Computed values

At the DFT-r2SCAN level, bulk SiGe (F-43m) in which Se substitutes for 6.25% of the Si (N_Se = 1.5×10²¹ cm⁻³) (chemically ordered alloy, ordered neutral dopants, lattice constants fixed at pristine r2SCAN values, dopant site symmetry -43m, SOC neglected) (remark: not checked against measurements; its carriers are neither clearly free nor bound; the conduction band edge is ill-defined) shows a shift with doping of the lowest-lying state of the split conduction band minimum (CBM) of -0.343 eV, a spectral weight of the lowest CBM-derived level of 57 %, a shift of the second-lowest split CBM level upon doping of 0.188 eV and a spectral weight of the second-lowest level of the split conduction band edge of 38 %.
At the RPBE//rev-vdW-DF2 level, cyclo[C(CHO)CHCHCHCH]* + O* → cyclo[C(CO)CHCHCHCH]* + OH* on Ir(100) shows an energy barrier measured from the isolated adsorbed reactants of 0.79 eV.
According to DFT-r2SCAN, an O atom (bonded to 1 In, 1 Ga and 1 Zn; 3.59 Å from the defect) at an O vacancy (charge +2; the missing O was bonded to 2 In, 1 Ga and 1 Zn; nearest metals Ga at 2.1 Å, In at 2.3 Å, Zn at 2.6 Å, In at 3.1 Å and Zn at 3.3 Å) in amorphous 1:2:1 indium-gallium-zinc oxide (remark: such values missed their lab check; a learned potential made the glass) has a ¹⁷O quadrupole coupling constant (C_Q) of 5.35 MHz and a quadrupolar asymmetry parameter ηQ of 0.36.
At the PBE0-D3(BJ) on r²SCAN+rVV10 geometries level, the reaction Si-O + HCl → Si-Cl + H-O of one molecule with one Si-O bond in densified a-SiO2 (breaking one 1.64 Å bond, chosen for its low saddle-point energy, between an attacked Si with 4 O ligands and a leaving O linking 2 Si at an angle of 133°) (remark: the same calculation in r2SCAN+rVV10 missed its lab check on reaction energies; the glass is a bond-switching model) shows a reaction energy ΔE referenced to the isolated molecule and the bare glass, negative if favorable of 0.31 eV.
According to PBEsol on r²SCAN geometries, Zr-site Be in ZrB2 (P6/mmm) (remark: not checked against measurements; may not be converged with the cell's size) has a Be impurity formation energy, referenced to bulk Be and bulk Zr of 4.60 eV.
At the HSE06 on r²SCAN geometries level, an O atom (bonded to 3 In; 2.94 Å from the defect) at an O vacancy (charge +2; the missing O was bonded to 4 In; nearest metals In at 2.4 Å, In at 2.4 Å, In at 2.6 Å, In at 2.7 Å and Ga at 3.3 Å) in amorphous 3:2:1 indium-gallium-zinc oxide (remark: such values missed their lab check; a learned potential made the glass; includes a lasting rearrangement of the glass) shows a ¹⁷O quadrupole coupling constant (C_Q) of 5.88 MHz.
At the r²SCAN+rVV10 level, the short-circuited W(110)/Pca2_1-ZrO2(001)/W(110) heterostructure (8 cation planes thick, bcc W strained to fit the film, abrupt single-domain model, polarization counted from cubic fluorite, with 1/2 O removed for each outermost cation at its top interface, polarized away from the top interface) (remark: not checked against measurements; includes any change in the interface's reconstruction) shows a ΔE vs. stoichiometric interface (ref. O2, 0 K, no correction) of 4.38 eV per O removed.
At the DFT-r2SCAN level, α-Ga2O3 (R-3c) with 1.56 % of the Ga atoms substituted by Ti, i.e. 6.5×10²⁰ Ti per cm³ (neutral-dopant supercell, cell held at the pristine r2SCAN lattice, point symmetry 1 at the site, spin-orbit coupling omitted) (remark: not checked against measurements; another form is close in energy, and other methods may prefer it; dopant states pin the Fermi level, so the carrier count is an estimate) shows a second-lowest majority-spin Ti d conduction-band level, mean energy above the VBM of 4.76 eV, a bottom of the second-lowest Ti d level in the conduction band in the majority-spin channel, referenced to the valence band maximum of 4.69 eV, an upper edge of the second-lowest majority-spin titanium d level in the conduction band above the valence-band maximum of 4.91 eV, an occupation of the second-lowest Ti-d state within the conduction band (majority-spin channel) of 0.0 % and a fraction on the titanium atom of the second-lowest majority-spin Ti d level in the conduction band of 81 %.
According to DFT-PBEsol, 1L CuScP2Se6 (CuInP2S6 prototype) (in a form with the mobile ion in the middle plane, moved towards the phosphorus, on the polar form's lattice) (remark: not checked against measurements) has a relative energy with respect to the polar structure of -29.56 meV per 10-atom cell.
According to DFT-r2SCAN, Br in an interstitial position in Al3Sc (Pm-3m) (most stable site, Br takes a site of Al and pushes that atom out, Br next to 9 Al and 4 Sc, host Al displaced off the lattice sites) has a d_min(Br-Al) of 2.77 Å, a d_min(Br-Sc) of 2.92 Å and an off-centre distance of bromine from the closest ideal aluminum site (vacated) of 0.43 Å.
According to ωB97M-V/SMD//B3LYP-D4, the transition state in the aqueous oxidation of the Si-Sb bond of Si(OH)3-SbH2 (a cluster model of antimony-doped silicon) by peracetic acid (3 further explicit waters, etchant at 1 mol/L, one-step oxidation; at this point: Si-O forms, Sb-O forms, Si-Sb breaks, O-O breaks and H transfer) has a Wiberg bond index of the Si–Sb bond to the leaving group of 0.85, an IAO charge on the central Si atom of 1.52 e, an IAO partial charge of the leaving antimony atom of 0.09 e and a WBI of the forming Si–O bond of 0.31.
At the r²SCAN+rVV10 level, one NH3 molecule in borosilicate glass with an atomic ratio B:Si = 4:15 (modeled as Si30B8O72) (at one cell's bottleneck, in a ring of 7 Si and 7 O atoms, centred 1.85 Å from the nearest atom of the undisturbed glass, closest contact H to O 2.01 Å) (remark: the glass is a bond-switching model; a lower path may be missing) shows a hop length d over the migration barrier of 4.4 Å, a Δr_max of the glass atoms (initial to final state of the jump) of 1.1 Å, an activation energy for that single hop out of the shallower well (coarser computational settings) of 0.71 eV and a diffusion barrier of that individual hop from its more stable site, with coarser settings of 1.26 eV.
According to DFT-HSE06, Ni on Ti's site in anatase TiO2 (I41/amd) (charge +1, spin 1/2, about Cs symmetry, nucleus: O with 1 Ni at 1.88 Å and 2 Ti at 1.96 to 1.99 Å, 2.6 Å from the atom with the most spin, mean of 2 alike) (remark: a lower, rearranged state exists) has a ¹⁷O isotropic hyperfine coupling constant of -8.51 MHz, a ¹⁷O anisotropic HFCC A_aniso (A∥ = A_iso + 2A_aniso) of -6.18 MHz, a ¹⁷O quadrupolar coupling constant CQ of -7.03 MHz, an electric field gradient asymmetry parameter of 0.17, a local spin population from Voronoi analysis of 0.030 electrons and an integrated s spin density inside the atomic PAW sphere of 0.001 electrons.
At the r²SCAN+rVV10//rev-vdW-DF2 level, CH3OH(a) → CH3(a) + OH(a) on Mo(321) precovered with 1.2 × 10¹⁴ C6H6/cm² (simulation cell of 1.67 nm² in the surface plane) (remark: the same calculation in rev-vdW-DF2 missed its lab check on clean surfaces' barriers; the clean surface's cell may differ in width) shows a coverage-induced shift of the transition-state energy from its clean-surface value, both relative to the gas phase of 0.09 eV.
At the r²SCAN+rVV10 level, the reaction O-SiHCl2* + H2O → O-SiHCl(OH)* + HCl (co-reactant's ligand exchange; following O-H* + SiHCl3 → O-SiHCl2* + HCl; the grafted Si is bonded to one O of the surface) on hydroxylated α-Al2O3(0001) with 15.3 bridging OH per nm² (periodic cell with a 1.37 nm² cross section) shows a change in zero-point energy from the adsorbed initial state to the transition state of 0.00 eV, a zero-point energy correction to the transition-state energy relative to the separated reactants of 0.09 eV, a ZPE correction to E_ads (before reaction) of 0.09 eV and a zero-point energy correction to the reaction energy (separated reactants to separated products) of -0.02 eV.
According to r²SCAN + T-matrix and Boltzmann transport, interstitial Co in zinc-blende GaAs (F-43m) (charge +1, 2 unpaired electrons, no free-carrier scattering, 1e20 defects/cm³) (remark: this method missed its lab check on dopants that give free carriers; the defect's scattering is probably a little low; leaves out scattering by the defect's spin or reorientation) has an average rate of phonon scattering by defects at 0.5 THz of 0.014 ns⁻¹, an average rate of phonon scattering by defects at 1 THz of 0.32 ns⁻¹, an average rate of phonon scattering by defects at 1.5 THz of 3.0 ns⁻¹, an average rate of phonon scattering by defects at 2 THz of 24 ns⁻¹, an average rate of phonon scattering by defects at 3 THz of 33 ns⁻¹ and an average rate of phonon scattering by defects at 4 THz of 5.6 ns⁻¹.
According to DFT-HSE06, the S-decorated Si dangling-bond defect (two Si-Si back bonds, one Si-O back bond) close to the Si(001)-HfO2 interface (top interface HfO2/Si(001), no. 1, 0.5 Å on the Si side) (remark: one site in one model; the passivant also bonds to other atoms; the defect moves or rebonds away from this site) has a net spin magnetic moment in charge state +1 of 0.00 μB, a shortest interatomic distance from the S atom to a bonded neighbour, Si, charge state +1 of 2.040 Å and an IAO partial charge on S (charge state +1) of -0.28 e.
At the rev-vdW-DF2 level, the reaction Ru(PhEt)(chd)* → Ru(chd)* + PhEt* on Ru(10-15) precovered with 11.8 H per nm² (1.69 nm² cell, PhEt: ethylbenzene, chd: 1,3-cyclohexadiene) (remark: the barrier may be too high, as the path starts above the reactants' lowest state) shows a Ru–C distance in the transition state, breaking bond of 3.17 Å, an absolute value of the transition-state imaginary frequency, frozen slab of 14 cm⁻¹, a Bader charge on the adsorbate in the transition state (net) of -0.41 e and a zero-point energy contribution to the forward activation barrier of 0.00 eV.
According to rev-vdW-DF2, the reaction Pt(CH3)3(Cp)* → Pt(CH3)3* + (Cp)* on Si-terminated PtSi(011) (axes b < a < c) precovered with 17.7 Pt per nm² (simulation cell of 1.58 nm² in the surface plane) (remark: this method missed its lab check on clean surfaces' barriers; an adsorbed state may be short-lived; the barrier may be far too high, as the path may not begin at the reactant's lowest pose; the surface itself rearranges) has an Ea from the adsorbed reactant of 0.40 eV.
At the HSE06 (relaxed in HSE06) level, amorphous indium gallium oxide (1:5 In:Ga) with one O replaced by N (O site, originally CN = 3 with r(O–Ga) = 1.84, 1.91, 1.95 Å) (remark: a learned potential made the glass; not checked against measurements, and a related check on crystals missed; the RPA puts such levels lower in energy; one site in one model) shows a charge-state transition level (+1/-1) under the CBM of 1.36 eV.
At the HSE06 ΔSCF on r²SCAN geometries level, O-site F adjacent to Ge-site Si in tetragonal GeO2 (charge +1, atom: Si with 5 O at 1.70 to 1.77 Å and 1 F at 2.10 Å, part of the defect) (remark: such values missed their lab check; the frozen core may make Si's shifts 10 to 20% too large) shows a Si 2p BE shift referenced to the silicon-on-germanium defect with charge 0 of 0.49 eV.
According to DFT-PBEsol, Mn diffusion along the coincidence interface of Cu(111) with bcc Ta(110) (coincidence lattice with 14:10 surface cells, θ = 10.2°, ε(Ta) = 3.1%, -2.7%) (remark: the same calculation in r2SCAN missed its lab check; an idealized interface; may depend on the cell's width) has a Q along [-101] (formation + migration) of 1.79 eV, a Q along [1-21] (formation + migration) of 1.79 eV, an activation energy difference relative to bulk diffusion, along the easiest direction of -0.24 eV and an activation energy in the easiest direction minus the bulk value, plus the segregation energy of -0.43 eV.
At the DD-PBE0 on HSE06 geometries level, La-site Fe in A-type La2O3 (charge +3, spin 2, about C1 symmetry, nucleus: La with 7 O at 2.32 to 2.79 Å, 3.44 Å from the atom with the most spin) (remark: this charge is never the stable one; a lower, rearranged state exists) shows a local spin population from Voronoi analysis of 0.005 electrons.
At the DFT-PBEsol level, polar orthorhombic (Pca21) ZrO2 ((011) film at -3% biaxial strain, uniform polarization reversal with the polar and spacer layers swapping roles) (remark: the same calculation in r2SCAN+rVV10 missed its lab check; real films switch at far lower fields) shows a theoretical intrinsic coercivity from the steepest slope of the polarization-reversal path, forward of 8.1 MV/cm and a homogeneous-switching coercive field from the path's steepest slope, backward of 8.1 MV/cm.